Calculated properties

clean Si0.5Ge0.5(100)-p(2×2) surface with buckled dimers, one impact of a neutral 50 eV Ar atom, incident at 30° from the normal, on a line that passes 1.60 Å from Ge 1.5 Å below the top and 0.75 Å from Ge 2.9 Å below the top, slab at 0 K, at the moment of the greatest force on the projectile / r2SCAN (remark: not checked against measurements; one trajectory, not a mean) / potential energy (relative to the slab at rest and the projectile far away) 26.15 eV
addition reaction MoOCl4 + HCOOH → Mo(HCOO)(OH)Cl4 in the gas phase / CCSD(T)//ωB97X-D3(BJ) (remark: not checked against measurements; a species has a lower, rearranged form) / reaction enthalpy at 298 K 96.7 kJ/mol